PET-OMAD-S (machine-learned potential) run on TiHfSi4 (No. 22), Mo_{Hf}, site fraction 1/6 finished: substitution energy = -0.13 eV
PBEsol run on SnSiO4 (No. 65), Cl_{O} (4-fold site), site fraction 1/16 finished: substitution energy = 3.60 eV
SCAN run on GaP (No. 166), Si_{P}, +0.75% biaxial strain in the (0001) plane, 1/14 doping (remark: doubtful: it includes the strain energy of another functional's geometry) finished: substitution energy = 1.37 eV
SCAN run on AlGa3N3As (No. 156), O_{N} (site 3 of 3), site fraction 1/12 (remark: doubtful: it includes the strain energy of another functional's geometry) finished: substitution energy = -0.98 eV
r2SCAN run on Sc2Sr2CAs2 (No. 187), N_{C}, site fraction 1/4 finished: substitution energy = -2.66 eV
SevenNet-0+D3(BJ) (machine-learned potential) run on layered hexagonal AlN, C_{N}, site fraction 1/24 finished: substitution energy = 3.57 eV
SevenNet-l3i5 (machine-learned potential) run on Al7Ga (No. 65), Zn_{Ga}, site fraction 1/4 finished: substitution energy = -0.08 eV
PBEsol run on Ta6C2N (No. 149), B_{C} (site 1 of 2), site fraction 1/6 finished: substitution energy = 0.78 eV
PBE run on ScBSe3 (No. 119), Co_{B}, (001) biaxial strain ε_∥ = -1.5% (ordered-cell indexing), 1 of 5 sublattice sites finished: substitution energy = -1.01 eV
PET-OMat-S+D3(BJ) (machine-learned potential) run on MoWSSe3 (No. 156), vanadium at the Mo position, site fraction 1/4 finished: substitution energy = -0.16 eV
MACE-MPA-0 (machine-learned potential) run on AlGa3O6 (No. 146), Si_{Ga} (site 3 of 3), site fraction 1/12 finished: substitution energy = -1.58 eV
LDA run on Ga4InAs5 (No. 160), Hg_{Ga} (site 1 of 4), site fraction 1/16 (remark: doubtful: it includes the strain energy of another functional's geometry) finished: substitution energy = 1.26 eV